Calculated properties

At the r²SCAN + spin-orbit coupling level, Na2CuP in Cmcm (remark: The undoped crystal's own electrons and holes change the coefficient by 10 μV/K or more up to 10¹⁹ per cm³ at 900 K, and the second set's often at heavier doping and lower temperature too. Those values hang on the gap, and on giving electrons and holes the same relaxation time. r2SCAN usually makes a gap too narrow. HSE06 gives these bands a gap of 1.31 eV) shows a σ_aa/τ at zero doping and T = 600 K of 0.00075 ×10¹⁸ per Ω m s, a σ_aa/τ at zero doping and T = 900 K of 0.021 ×10¹⁸ per Ω m s, an undoped electrical conductivity over relaxation time along the b axis at 600 K of 0.00086 ×10¹⁸ per Ω m s, an undoped electrical conductivity over relaxation time along the b axis at 900 K of 0.027 ×10¹⁸ per Ω m s, a ratio of c-axis electrical conductivity to relaxation time at 600 K without doping of 0.0056 ×10¹⁸ per Ω m s and a ratio of c-axis electrical conductivity to relaxation time at 900 K without doping of 0.17 ×10¹⁸ per Ω m s.

According to HSE06 + spin-orbit coupling, rhombohedral AgBi₂RhO₆ in R3, #146 has a σ_aa/τ at zero doping and T = 600 K of 0.0048 ×10¹⁸ per Ω m s, a σ_aa/τ at zero doping and T = 900 K of 0.13 ×10¹⁸ per Ω m s, a ratio of c-axis electrical conductivity to relaxation time at 600 K without doping of 0.0035 ×10¹⁸ per Ω m s and a ratio of c-axis electrical conductivity to relaxation time at 900 K without doping of 0.091 ×10¹⁸ per Ω m s.